PBEsol predicts that tetragonal P42/nmc Hf₀.₅Zr₀.₅O₂ with C occupying 1.56% of anion sites and compensating V_O on 1.56% of O sites (stress-free, one quasi-random Hf16Zr16CO62 cell) (remark: the same calculation in r2SCAN+rVV10 missed its lab check; the cell is held, and may deform if free) has a mean static permittivity (at fixed strain) of 52.4, a lowest principal static permittivity (at fixed strain) of 21.0, a middle principal static permittivity (at fixed strain) of 55.8 and a highest principal static permittivity (at fixed strain) of 80.5. rev-vdW-DF2 gives an adlayer of CHC on Al/Cu-terminated θ-CuAl2(101) (1.41 nm² cell) (remark: not checked against measurements; the surface itself rearranges; lies above a mixture of thinner and denser layers in rev-vdW-DF2) a mean formation energy per adsorbate (7.1 per nm², against CH4(g) and H2(g)) of 3.47 eV and a mean formation energy per adsorbate (9.9 per nm², against CH4(g) and H2(g)) of 3.71 eV.